First-principles data

With HISS, we obtain for near-interface V_N in a SiO2/Si3N4 stack (interface 2, depth 6.2 Å into a-Si3N4, 3 silicon neighbors) (remark: one site in one model; a nearby site is lower; a lower state of another sort isn't counted; includes a wider rearrangement of the stack; not converged with the cell's size; the same calculation in HSE06 missed its lab check) a transition level above valence band of amorphous Si3N4 (+3/+1) of 1.14 eV.
With r2SCAN+rVV10, we obtain for a 6-atom Ta cluster on bare GaN(10-10) (remark: this method missed its lab check; reactions weren't searched for, so a lower one may exist) an energy of a form that breaks surface bonds, relative to the lowest intact form of -1.38 eV.
With transition-state theory on ωB97M-V//r2SCAN+rVV10, we obtain for the ligand transfer F* + HCl → Cl* + HF, which hands Cl to a top Hf atom (originally bonded to 6 F) on HfF4(100) (1.52 nm² cell) (remark: r2SCAN+rVV10 missed its lab check on barriers; the products lie above the transition state) a log10 of the rate of crossing the barrier in s⁻¹ (from the gas at 1 Torr, per free site, 150 °C) of 2.0, a log10 of the rate of crossing the barrier in s⁻¹ (from the gas at 1 Torr, per free site, 250 °C) of 2.0, a log10 of the rate of crossing the barrier in s⁻¹ (from the gas at 1 Torr, per free site, 350 °C) of 2.1, a log10 of the rate constant of crossing the barrier in s⁻¹ (from the adsorbed state, 150 °C) of 5.4, a log10 of the rate constant of crossing the barrier in s⁻¹ (from the adsorbed state, 250 °C) of 6.8 and a log10 of the rate constant of crossing the barrier in s⁻¹ (from the adsorbed state, 350 °C) of 7.8.
With DFT (r2SCAN), we obtain for a Mg dopant on a Ga site in alpha-gallium oxide a Bader charge of the Mg atom (defect charge +1) of 1.75 e and a Bader charge of the Mg atom (defect charge -1) of 1.75 e.
Calculations on an In atom (bonded to 6 O at 2.15 to 2.49 Å; 3.1 Å from the defect's centre; 0.7 Å into the amorphous InGaZn4O7 from the interface) at an O vacancy with added 2 F (charge 0; 0.9 Å into the amorphous Al2O3 from the interface) in a stack of amorphous Al2O3 on amorphous InGaZn4O7 with PBEsol ΔSCF on HSE06 geometries (remark: atoms' shifts narrowly missed their lab check; one small model of the interface) yield a core-level In 3d binding-energy shift (relative to the same atom without the defect) of 0.19 eV, an initial-state part of the In 3d shift (relative to the same atom without the defect) of 0.22 eV and a final-state (screening) part of the In 3d shift (relative to the same atom without the defect) of -0.03 eV.
With HSE06 on r2SCAN geometries, we obtain for Sn-doped 4H-SiC (P6₃mc, 1.56% of C sites substituted, 7.6×10²⁰ cm⁻³) (charge-neutral periodic doping, hexagonal site bonded to 4 silicon atoms, cell fixed to the undoped r2SCAN lattice, dopant site symmetry 3m, no spin-orbit interaction) (remark: not checked against measurements; another form is close in energy, and other methods may prefer it; other states lie between the host-like edges) a calculated gap between the doped cell's filled and empty bands (at the sampled k-points) of 1.947 eV.
With r2SCAN+rVV10, we obtain for the reaction [C4H9S]* + Ru(tmm)(CO)3 → [C4H9S]Ru(tmm)(CO)2* + CO (Ru(tmm)(CO)3 = tricarbonyl(trimethylenemethane)ruthenium) at a full inhibitor layer of butanethiol (bound by BuSH + OH* → C4H9S* + H2O; 3.1 per nm²), less one molecule per cell, on amorphous Ta2O5 with 4.7 OH per nm² (1.27 nm² cell) (remark: an unconfirmed saddle; one patch of a glass that a learned potential made; the slab has a lower form) a Bader charge of the reacting S atom at the transition state of -0.50 e, a Bader charge of the reacting Ru atom at the transition state of 0.88 e and a Bader charge of the reacting C atom at the transition state of 1.14 e.
Calculations on a free-standing 0.45 nm diameter [111] nanowire of Al (aluminum) in Fm-3m (7-atom repeat unit, axial transport at 300 K) with DFT (r2SCAN) (remark: not checked against measurements) yield a ballistic conductance (Fermi level shifted by -0.2 eV) of 1.96 G₀, a ballistic conductance (Fermi level shifted by -0.1 eV) of 2.00 G₀, a ballistic conductance (Fermi level shifted by +0.1 eV) of 2.33 G₀ and a ballistic conductance (Fermi level shifted by +0.2 eV) of 3.02 G₀.
With transition-state theory on r2SCAN+rVV10, we obtain for the reaction [C2H3O2]* + HfCp(NMe2)3 → NMe2* + [C2H3O2]Hf(C5H5)(NMe2)2* (HfCp(NMe2)3 = (cyclopentadienyl)tris(dimethylamido)hafnium) at a full inhibitor layer of acetic acid (bound by AcOH → C2H3O2* + ½ H2; 6.7 per nm²), less one molecule per cell, on bare Cu(111) (1.48 nm² cell, gas at 10 Pa) (remark: not checked against measurements; an unconfirmed saddle; other bonds change too; the product can fall back, so it assumes a further step that takes 1 s; with estimated vibrations) a log10 of the net rate per site in s⁻¹, ignoring competing reactions (150 °C) of -14.9, a log10 of the net rate per site in s⁻¹, ignoring competing reactions (250 °C) of -12.6 and a log10 of the net rate per site in s⁻¹, ignoring competing reactions (350 °C) of -11.8.
Calculations on the reaction O-H* + RuO4 → O-RuO3(OH)* at a full inhibitor layer of octylphosphonic acid (bound by OctPO3H2 + OH* → PC8H18O3* + H2O; 4.1 per nm²), less one molecule per cell, on a-SiO2 slab with 4.1 surface OH per nm² (1.45 nm² slab cell, gas phase at 10 Pa) with transition-state theory on rev-vdW-DF2//r2SCAN+rVV10 (remark: not checked against measurements; an unconfirmed saddle; one patch of a glass that a learned potential made; the reference layer relaxed to a lower form; the slab has a lower form; with estimated vibrations) yield a log10 of the rate constant of the reaction from the adsorbed state in s⁻¹ (250 °C) of -2.2.
With RPBE on rescaled r2SCAN geometries, we obtain for a free-standing 0.46 nm diameter [010] nanowire of PtSi (platinum silicide) in Pnma (4 atoms per unit cell, composition Pt2Si2) (remark: the relaxation wasn't fully converged; functionals differ widely on its moments; its moments gain little, and may vanish with more k-points) a density of states at the Fermi level of 0.929 states/(eV atom).
With r2SCAN-D4//ωB97X-D3(BJ), we obtain for the FCO + F⁻ channel of DEA to gaseous COF2 (remark: not checked against measurements) a thermochemical threshold energy at 0 K of 1.86 eV.
With r2SCAN+rVV10 with spin–orbit coupling, we obtain for Pt-substitutional Ag in freestanding ML 1T-PtS2 (remark: such values missed their lab check) a transition level above valence band (+1/0) of 0.08 eV, a transition level below conduction band (+1/0) of 1.94 eV, a transition level relative to the vacuum level (+1/0) of -6.52 eV, a transition level above valence band (0/-1) of 1.30 eV, a transition level below conduction band (0/-1) of 0.72 eV and a transition level relative to the vacuum level (0/-1) of -5.30 eV.
Calculations on gaseous SiF2(NHtBu)⁺ (singlet, cation of: (tert-butylamido)difluorosilicon) with ωB97X-D3(BJ) yield a Hirshfeld charge on the Si atom of 0.89 e, a Hirshfeld charge on each F atom of -0.10 e and a Hirshfeld charge on the tert-butylamido ligand of 0.30 e.
With ωB97M-V/SMD//B3LYP-D4, we obtain for the aqueous cleavage of the Si-O bond of Si-OH at a corner of the cube Si8O12, whose other corners bear H (a cluster model of SiO2) by HF (3 further explicit waters, etchant at 1 mol/L, associative path) (remark: this method missed its lab check) a gas-phase electronic part of the Gibbs energy barrier at 25 °C of -13.0 kJ/mol, a continuum solvation part of the Gibbs energy barrier at 25 °C of -5.4 kJ/mol, a zero-point part of the Gibbs energy barrier at 25 °C of 11.2 kJ/mol, a thermal enthalpy part of the Gibbs energy barrier at 25 °C of 2.3 kJ/mol and an entropic (-TΔS) part of the Gibbs energy barrier at 25 °C of 49.9 kJ/mol.
Calculations on an ordered monolayer of the amine C4H11N (R-NH2 → RNH2*, R = butyl) on bare monoclinic ZrO2(-111) substrate (coverage 2.25 molecules nm⁻², 1 per surface cell) with rev-vdW-DF2 (remark: this kind of calculation missed its lab check) yield a monolayer thickness (from the uncoated surface's top atom to the molecules', not counting H) of 3.0 Å.
Calculations on the (10-13)[1-210] symmetric tilt grain boundary in hcp Hf with DFT (r2SCAN) (remark: not checked against measurements) yield a work of separation to the crystal's plain, relaxed faces of 3.75 J/m² and a work of cleaving the perfect crystal on the boundary's planes of 4.17 J/m².
With DFT (r2SCAN), we obtain for Co at the Σ9 (221)[1-10] symmetric tilt grain boundary in fcc Rh (substituting on the most open Rh site, one solute atom per 0.87 nm²) (remark: this method missed its lab check) a segregation energy from a substitutional site in bulk Rh (negative if bound) of -0.05 eV.
With HSE06 on r2SCAN+rVV10 geometries, we obtain for layered hexagonal (held flat) AlN with Mg on 16.7% of the cation sites and Ta on 8.33% of the cation sites (clamped to the wurtzite phase's (0001) plane at +3% biaxial strain, one quasi-random Al36Mg8Ta4N48 cell) (remark: not checked against measurements) an energy relative to the wurtzite film of 124.4 meV per formula unit.
With r2SCAN+rVV10, we obtain for a free-standing (111) film of 5 cation layers cut from polar orthorhombic (Pca21) HfO2 (polar axis c, with 1 × (O added as a peroxide) on each face per 45 Å² cell) (remark: not checked against measurements) an effective coordination number in cation layer 1 (counted from the polarization's positive face) of 6.2, an effective coordination number in cation layer 2 (counted from the polarization's positive face) of 6.6, an effective coordination number in cation layer 3 (counted from the polarization's positive face) of 6.6, an effective coordination number in cation layer 4 (counted from the polarization's positive face) of 6.6 and an effective coordination number in cation layer 5 (counted from the polarization's positive face) of 6.1.
Calculations on the etch step *RuF4 + *F → RuF5(g) (the Ru is an adatom, and takes F from the terrace) on Ru(0001) with 1.0×10¹⁴ F/cm² on its terrace (periodic surface cell, 1.01 nm² in area) with RPBE//r2SCAN+rVV10 (remark: not checked against measurements; other bonds change too) yield a reverse barrier (from the adsorbed products) of 0.85 eV.
With harmonic transition-state theory on RPBE//rev-vdW-DF2, we obtain for the reaction Al(CH3CH(CH2)CH3)3Cl* → Al(CH3CH(CH2)CH3)3* + Cl* on Al-terminated θ-CuAl2(001) (remark: no saddle was found on the path) a log10 of the forward rate constant in s⁻¹ (200 °C) of 8.4, a log10 of the forward rate constant in s⁻¹ (300 °C) of 9.5, a log10 of the forward rate constant in s⁻¹ (400 °C) of 10.3 and a log10 of the backward rate constant in s⁻¹ (300 °C, per site at unit coverages) of 10.0.
With RPBE on r2SCAN geometries, we obtain for Cu_Pd in a-Pd80Si20 (arithmetic mean over sites) (remark: the same calculation in r2SCAN missed its lab check; a learned potential made the glass; some hops differ from the host atom's; sites were chosen for an easy hop of the host's atom) an activation energy of the vacancy hop relative to Pd's own (barrier difference less binding) of 0.00 eV.
Calculations on the first intermediate in the aqueous cleavage of the Ti-O bond of Ti(OH)3-OTi(OH)3 (a cluster model of TiO2) by HF2⁻ with NH4⁺ (3 further explicit waters, etchant at 1 mol/L, its parts already together, a path on which the metal first binds the new group; at this point: with the bond whole and a new group other than water on the metal) with B3LYP-D4/C-PCM yield a Ti-O distance (bond to the leaving group) of 1.819 Å, a Ti-F distance (new bond) of 1.845 Å and an angle between the new bond and the bond to the leaving group of 132 degrees.
Calculations on Al+W co-substituted ZrO2 with the tetragonal P42/nmc structure (cation-site fractions: 12.5% Al, 6.25% W) (0 GPa, Zr26Al4W2O64 quasirandom supercell, single configuration) with hybrid DFT (HSE06) (remark: not checked against measurements; the tetragonal cell is distorted, and is tetragonal only on average) yield a shortest edge of the pseudocubic cell of 5.032 Å, a middle edge of the pseudocubic cell of 5.053 Å and a longest edge of the pseudocubic cell of 5.235 Å.
With r2SCAN+rVV10 on r2SCAN geometries, we obtain for an extra Co atom in hydrogenated amorphous silicon nitride (SiN:H) with 20% H (mean over cells' lowest sites) (remark: not checked against measurements; the glass is a bond-switching model; the guest binds to a flaw of the glass in some cells; charge or spin leaves the guest in some cells; an electronic state is unsure; inside a band) a transition level above valence band (+3/+2) of -0.62 eV.
With scalar-relativistic LDA, we obtain for an isolated system of one neutral oxygen atom and one neutral bismuth atom (lowest-lying state found, central collision (b = 0), energy in the centre-of-mass frame) (remark: not checked against measurements; lacks spin-orbit coupling, which matters here) a distance of closest approach (at 1 eV) of 1.480 Å, a distance of closest approach (at 3 eV) of 1.439 Å, a distance of closest approach (at 10 eV) of 1.339 Å, a distance of closest approach (at 30 eV) of 1.184 Å and a distance of closest approach (at 100 eV) of 0.955 Å.
With hybrid DFT (HSE06), we obtain for the Au-C pair (Au_Si–C_i) in diamond cubic silicon in Fd-3m (charge state -2, total spin 1/2, point group approx. Cs) a net spin on all the Au atoms of 0.01 electrons, a net spin on all the C atoms of 0.51 electrons and a net spin on all the Si atoms of 0.48 electrons.
Calculations on the reaction NbF5(g) + 13/4 Si3H8(g) → NbSi2(s) + 5/4 SiF4(g) + 13/2 SiH4(g) with ωB97M(2) with measured sublimation enthalpies and rev-vdW-DF2's formation energy of the solid (remark: the same calculation in ωB97M-V missed its lab check) yield a reaction enthalpy at 298 K of -5.79 eV.
Calculations on the gas-phase reaction InCl2(OEt) → InCl2 + OEt with ωB97M-V//PBE0-D3(BJ) (remark: not checked against measurements) yield a bond dissociation enthalpy at 298 K of 281.3 kJ/mol, a Gibbs energy of reaction at 298 K and 1 bar of 228 kJ/mol, a Gibbs energy of reaction at 500 K and 1 bar of 189 kJ/mol and a Gibbs energy of reaction at 700 K and 1 bar of 150 kJ/mol.
Calculations on the elementary step CH2N* → HCN* + H* at the Al/Sc-terminated (111) surface of Al3Sc with optB88-vdW//rev-vdW-DF2 (remark: the same calculation in rev-vdW-DF2 missed its lab check) yield an activation barrier from the adsorbed reactant of 1.02 eV.
With PBEsol ΔSCF on r2SCAN+rVV10 geometries, we obtain for a C atom (bonded to 3 H and N; C-N 1.47 Å; one of 5 alike) of intact adsorbed ZrCp(NMe2)3 on clean (0001) face of Al2O3 in the alpha phase (coverage 0.73 × 10¹⁴ cm⁻²) (remark: not checked against measurements; partly dissociated, with a bond stretched by over 18%; at best metastable, as a reacted form is lower) a core-level C 1s binding-energy shift (relative to C bonded to 3 H and N in gaseous ZrCp(NMe2)3) of -0.36 eV.